* monoclinic NaSO2 (space group P2/c): PBEsol minimum interatomic distance 1.518 angstrom
* hexagonal intermetallic Ti2TaZn6 (space group P6/mmm): r²SCAN formation energy from the elements -0.16 eV per atom
* hexagonal intermetallic LaRhGa(11-20) slab (space group P6_3/mmc), 4.4 Å thick film: HSE06 (remark: doubtful) N(E) within ~0.2 eV of E_F 0.506 states/eV per atom
* triclinic gold germanide (Au3Ge2) (space group P-1), (100) facet, 14.7 Å thick film: HSE06 N(E) within ~0.2 eV of E_F 0.307 states/eV per atom
* tetragonal intermetallic RuIr5(110) slab (space group P4/mmm), 3.8 Å thick film: LDA electron work function 5.64 eV
* RbK2ReO4 (space group I-4): PBEsol (remark: doubtful) m_e* 2.65 m0
* Ba2AuCu (space group Pmc21), Zn substituting for Au, 1 in 8: r2SCAN+D3(BJ)-ATM+SOC N(E) within ~0.4 eV of E_F 0.671 states/eV per atom
* MgCd2Se3 (space group C2/m), (110) surface, 11.2 Å film: HSE06 E_vac − E_VBM 5.41 eV
* tetragonal intermetallic TaNi6Ga (space group P4/mmm), tungsten-for-tantalum substitution, site fraction 1/4: PBEsol (remark: doubtful: the average over energy may be far from the value at the Fermi level itself, and can even change the other way) N(E) within ~0.4 eV of E_F 0.448 states/eV per atom
* rhombohedral palladium telluride (Pd2Te3) (space group R-3c), iodine-for-tellurium substitution, site fraction 1/18: HSE06 ΔE_sub 0.33 eV
* orthorhombic intermetallic Ta5VCrGa (space group Pmm2): MACE-MPA-0 (machine-learned potential) formation energy from the elements -0.02 eV per atom
* monoclinic intermetallic Pd2Au2Cu(110) slab (space group C2/m), 14.1 Å thick film: HISS N(E) within ~0.2 eV of E_F 0.221 states/eV per atom
* triclinic ordered SrTe0.75Se1.25 (space group P1): MACE-MPA-0 (machine-learned potential) Debye characteristic temperature from elastic data 155.4 K
* TlCu3Se2, (100) film, about 14 Å thick: optPBE-vdW E_vac − E_VBM 4.09 eV
* delta-AuSn (space group P63/mmc), Zn substituting for Au, 1 in 16: r²SCAN N(E) within ~0.4 eV of E_F 0.320 states/eV per atom
* LiFeCl4 (space group I-4), (100) surface, 5.6 Å film: r²SCAN maximum atom-resolved spin moment 3.899 μ_B
* tetragonal intermetallic Mg2ZrRh(110) slab (space group P4mm), 6.9 Å thick film: PBEsol N(E) within ~0.2 eV of E_F 0.739 states/eV per atom
* AuAl (space group Pnma), (100) surface, 15.5 Å film: v2-sregTM electron work function 4.40 eV
* tetragonal strontium silver copper arsenide (Sr2AgCu3As4) (space group P-4m2): r²SCAN N(E) within ~0.4 eV of E_F 0.330 states/eV per atom
* FePtPdNi5 (space group P4/mmm), neutral Pt vacancy, 32-atom cell, from the pure elements: BEEF-vdW (remark: doubtful: it includes the strain energy of another functional's geometry) defect formation energy 0.89 eV
* tetragonal intermetallic Sr2YAg2 (space group P4/mbm), indium-for-silver substitution, site fraction 1/12: PBEsol ΔE_sub -0.30 eV
* orthorhombic ordered In0.8Al0.2As0.4Sb0.6 (space group Imm2): N12-SX calculated lowest direct band-gap energy E_dir 0.513 eV
* Ti2NbRu6Al3 (space group C2/m), neutral Ti-on-Ru antisite (next to 4 Al, 1 Nb and 3 Ti), 24-atom cell, from the pure elements: optB88-vdW (remark: doubtful: it includes the strain energy of another functional's geometry) defect formation energy 0.94 eV
* orthorhombic intermetallic TaIr (space group Pmma), copper-for-iridium substitution (site 1 of 2), site fraction 1/12: r²SCAN ΔE_sub 1.53 eV
* CaCu2GeS4 (space group I-42m), (100) surface, 14.5 Å film: HSE06 calculated bandgap 2.32 eV
* tetragonal strontium magnesium platinum silicide (SrMg2PtSi) (space group I4mm), (100) facet, 4.4 Å thick film: HSE06 (remark: doubtful) N(E) within ~0.2 eV of E_F 0.312 states/eV per atom
* orthorhombic intermetallic Ca6Zn5Sn(001) slab (space group Immm), 7.7 Å thick film: HSE06 (remark: doubtful: it includes the strain energy of another functional's geometry) γ_surf 0.71 J m-2
* trigonal intermetallic SrMgCu2Zn2(11-20) slab (space group P-3m1), 4.3 Å thick film: PBEsol γ_surf 1.01 J m-2
* InBi3Te4 (space group I4/mmm), (100) surface, 16.0 Å film: r2SCAN+D4 γ_surf 0.31 J m-2
* tetragonal hafnium chromium silicide (Hf2CrSi2) (space group P4/mbm), (100) facet, 9.6 Å thick film: HSE06 (remark: doubtful: it includes the strain energy of another functional's geometry) γ_surf 1.65 J m-2
* monoclinic ordered Mg0.25Cd0.625Hg0.125Te (space group Cm): HSE06 calculated largest E_g near the Fermi energy 1.670 eV, calculated energy gap between occupied and unoccupied states 1.670 eV
* monoclinic intermetallic Pd5AuAl6 (space group P2/m), neutral aluminum monovacancy (next to 6 Al, 2 Au and 6 Pd), simulation box of 24 atoms: PBEsol N(E) within ~0.4 eV of E_F 0.327 states/eV per atom